reaction Mo(N(CH3)2)4* → Mo(N(CH3)2)3* + N(CH3)2* on Si-terminated tetragonal MoSi2(112) precovered with 15.7 Si per nm², in-plane cell area 1.65 nm²
functional: optB88-vdW//rev-vdW-DF2
remark: the same calculation in rev-vdW-DF2 missed its lab check on clean surfaces' barriers; the surface itself rearranges; an adsorbed state may be short-lived; the layer rearranges into a lower form than its reference; the barrier may be too high, as the path starts above the reactants' lowest state; the search may have missed a lower arrangement of the layer; the layer is metastable
reverse activation barrier from the separately adsorbed products: 2.68 eV

BMe3 adsorbed on Ru(0001), with a full layer of H in fcc hollows, molecular adsorbate, areal density 0.99 nm⁻²
functional: r2SCAN+rVV10
deformation energy of the surface: 0.00 eV
deformation energy of the adsorbate: 0.03 eV
interaction energy of the deformed adsorbate and surface: -0.46 eV
nonlocal dispersion term of the adsorption energy: -0.35 eV